According to ωB97M-V//ωB97X-D3(BJ), gaseous ZnEt(OEt) (name: ethoxo(ethyl)zinc) (remark: not checked against measurements) has a vertical ionisation energy (VIE) of 9.20 eV and an IE_ad of 8.79 eV.
According to ωB97M-V//r2SCAN+rVV10, the reaction Mg* + 2 F* + HI(g) → Mg vacancy + MgFI(g) + HF(g) at a top Mg atom (originally bonded to 5 F) on (110) surface of MgF2 (surface unit cell of 1.58 nm²) (remark: r2SCAN+rVV10 missed its lab check on which materials etch) has an overall ΔE per removed atom of 5.67 eV.
According to HSE06 on r2SCAN geometries, an In atom (bonded to 7 O; to 6 O without the defect; 3.98 Å from the defect) at an O vacancy (charge 0; the missing O was bonded to 2 In and 1 Ga; nearest metals In at 1.5 Å, In at 1.8 Å, Ga at 1.9 Å, Ga at 3.5 Å and In at 3.6 Å) in amorphous In-Ga-O with In:Ga = 2:1 (remark: such values missed their lab check, which had only other elements; a learned potential made the glass) has a nuclear quadrupole interaction constant C_Q(¹¹⁵In) of -263 MHz.
According to HSE06-D3(BJ)//r2SCAN+rVV10, the reaction Si-H* + Hf(NMe2)4 → Si-Hf(NMe2)3* + HNMe2 (Hf(NMe2)4 = tetrakis(dimethylamido)hafnium) at a full inhibitor layer of butylphosphonic acid (bound by BuPO3H2 + H* → PC4H10O3* + H2; 5.1 per nm²) on Si(100)-2×1:H, with a single H on every dimer atom (1.18 nm² surface unit cell) (remark: not checked against measurements; a surface atom is drawn up, over an unknown barrier; from a constrained structure, not a true saddle; its electronic state is in doubt; other bonds change too) has an ETS relative to the separated reactants of 6.19 eV and an activation barrier relative to the adsorbed state of 6.86 eV.
At the r²SCAN level, an In atom (bonded to 5 O; to 6 O without the defect; 3.42 Å from the defect) at interstitial H (charge -1; as a hydroxyl; nearest metals In at 2.6 Å, Ga at 2.7 Å, In at 2.8 Å, In at 2.9 Å and In at 2.9 Å) in amorphous indium gallium zinc oxide with an atomic ratio of In:Ga:Zn = 2:2:1 (remark: not checked against measurements; a learned potential made the glass; the structure isn't a minimum in HSE06; metals trap two of the electrons, and in HSE06 such forms are almost never as stable as charge +1; includes a lasting rearrangement of the glass; without the cell's charged background, about 0.2 eV higher per unit of positive charge; with the core hole its sign may differ) shows an In 1s BE shift (initial state only) vs. mean In BE of the defect-free film of 0.19 eV and an In 1s binding energy shift in the initial-state approximation, relative to the same atom without the defect of 0.07 eV.
According to PBE0-D3(BJ), the gas-phase reaction SbMe2(SiH3) → SbMe2 + SiH3 has a BDE_298 of 240.1 kJ/mol and an entropy of reaction, ΔS_rxn (T = 298 K, P = 1 bar) of 154 J/(mol K).
According to LDA, perovskite KTaO3 ((001) film at -3% biaxial strain, space group I4cm, pseudocubic axes a ≤ b) (remark: not checked against measurements; functionals give different space groups; the cell is polar, so this may be a frozen ferroelectric's response; the soft mode is very sensitive to the pseudopotentials) has a polarization estimated from nominal ionic charges of 24.2 μC cm⁻².
According to LAK on r2SCAN geometries, a Ga atom (bonded to 6 O; to 5 O without the defect; 3.80 Å from the defect) at an O vacancy holding one H (charge +1; as H on metal; the missing O was bonded to 1 In, 1 Ga and 1 Zn; nearest metals Ga at 1.8 Å, In at 2.1 Å, Zn at 2.5 Å, Ga at 2.8 Å and Zn at 3.4 Å) in amorphous indium gallium zinc oxide with an atomic ratio of In:Ga:Zn = 1:2:1 (remark: such values missed their lab check; a learned potential made the glass) has a ⁷¹Ga C_Q of 4.4 MHz.
According to rev-vdW-DF2//r2SCAN+rVV10, the reaction N-H* + Mo(NMe2)4 → N-Mo(NMe2)3* + HNMe2 (Mo(NMe2)4 = tetrakis(dimethylamido)molybdenum) on (3 NH2 + 1 NH3) per 4 top Al atoms on AlN(0001) (1.00 nm² surface unit cell) (remark: not checked against measurements; a structure isn't fully relaxed; the polar slab has an unscreened field) has a ΔE, separated reactants → separated products of -0.05 eV.
At the binary-encounter-Bethe (BEB) theory on Hartree-Fock orbitals with an ωB97M-V threshold level, gaseous Mn(OH)(CO)3 (name: tricarbonyl(hydroxo)manganese) (remark: not checked against measurements; its ionization threshold is unsure; Hartree-Fock's electronic state may differ from DFT's) shows an ionization rate constant Kiz for Maxwellian electrons at Te = 2 eV of 1.7e-16 m³/s, an ionization rate constant Kiz for Maxwellian electrons at Te = 3 eV of 1.4e-15 m³/s, an ionization rate constant Kiz for Maxwellian electrons at Te = 5 eV of 9.7e-15 m³/s and an ionization rate constant Kiz for Maxwellian electrons at Te = 10 eV of 6e-14 m³/s.
At the B3LYP-D4/C-PCM level, the SiGe model cluster SiH2(GeH3)-GeH3 at the second transition state of its silicon–germanium bond scission by H3PO4 in aqueous medium (3 further explicit waters, etchant at 1 mol/L, direct path with no adduct; at this point: H transfer) shows a length of the Si–Ge bond to the leaving group of 6.255 Å and a modulus of the imaginary frequency ωi of 684 1/cm.
At the PBEsol on r2SCAN+rVV10 geometries level, an anatase cell of 16 TiO2 units with 1 Al and 1 P occupying Ti positions (most favorable arrangement found, P1 symmetry, no external stress, a ≤ b in the ideal anatase frame) (remark: not checked against measurements) shows an average titanium Born charge along a of 6.63 e, a mean titanium dynamical effective charge along the b axis of 5.95 e, a mean cc component of the Born effective charge tensor of Ti of 5.32 e, an average aluminum Born charge along a of 2.74 e, a mean aluminum dynamical effective charge along the b axis of 3.80 e and a mean cc component of the Born effective charge tensor of Al of 3.74 e.